Calculated properties

crystal & symmetry & method & reflectance at 450 nm [%] & reflectance at 550 nm [%] & reflectance at 633 nm [%] & reflectance at 650 nm [%] \\
\hline
YNi2Ge2 & P4/nmm & r2SCAN meta-GGA & 40 & 43 & 53 & 56 \\
Mg8NiCu2 & C2/m & r2SCAN meta-GGA & 77 & 77 & 78 & 78 \\
Rh₆VTi & P4/mmm & r2SCAN meta-GGA & 74 & 71 & 70 & 71 \\
Ag₃Ca₂Sr & P4/mmm & r2SCAN meta-GGA & 53 & 59 & 51 & 50 \\
PtPdMg & P6₃/mmc & r2SCAN meta-GGA & 55 & 58 & 56 & 56 \\
SrIrCu2 & R3m & r2SCAN meta-GGA & 51 & 49 & 47 & 48 \\
Zn₅Rh₆Si & Immm & r2SCAN meta-GGA & 50 & 50 & 49 & 49 \\
PtRuTa₂ & C2/m & r2SCAN meta-GGA & 51 & 56 & 57 & 58 \\
HfNiB4 & Pbam & r2SCAN meta-GGA & 37 & 43 & 47 & 48 \\
CuNiFe₂N & P4/mmm & r2SCAN meta-GGA & 41 & 46 & 44 & 44 \\
Al₃ZnMg & P2₁/m & r2SCAN meta-GGA & 85 & 85 & 85 & 85 \\
Zn₃La & Pmmn & r2SCAN meta-GGA & 58 & 58 & 56 & 55 \\
BaSn2 & P63/mmc & r2SCAN meta-GGA & 51 & 49 & 48 & 48 \\
ZnPd₂Y₄ & R3̄m & r2SCAN meta-GGA & 32 & 49 & 53 & 56 \\
La3IrGa3Sn2 & P-62m & r2SCAN meta-GGA & 52 & 50 & 51 & 51 \\
GaAu₈Si₂ & C2/m & r2SCAN meta-GGA & 63 & 73 & 76 & 77 \\